At the TASK level, silver interstitial close to the amorphous HfO2/amorphous InGaZn4O7 interface (3.7 Å into the amorphous InGaZn4O7 from interface 2, bonded to 4 O at charge +5, bonded to 3 O + 3 Zn at charge +1) (remark: one site in one model; the glass itself may hold the carrier; includes a wider rearrangement of the stack; involves a charge at which the stack's own anions bond to each other; the defect moves or rebonds away from this site; not converged with the cell's size; its depth differs with its charge) shows a transition level above valence band of amorphous InGaZn4O7 (+5/+3) of 0.03 eV.

According to TASK, indium interstitial close to the amorphous Al2O3/amorphous InGaZn4O7 interface (0.7 Å into the amorphous InGaZn4O7 from interface 2, bonded to 5 O at charge +3, bonded to 5 O at charge +1) (remark: one site in one model; a metastable level in HSE06; the glass itself may hold the carrier; includes a wider rearrangement of the stack; the defect moves or rebonds away from this site; the same calculation in HSE06 missed its lab check) has a transition level above valence band of amorphous InGaZn4O7 (+2/+1) of 1.98 eV.